DFT results

face-centered cubic Co; GGA-PBEsol; net magnetic moment 1.63 μB per atom [observed: saturation moment per atom = 1.7 μB (close-packed cubic)]
VHfSe4 in P2_1/c, (001) face, slab thickness = 11.9 Å; GGA-PBEsol; net magnetic moment 0.17 μB per atom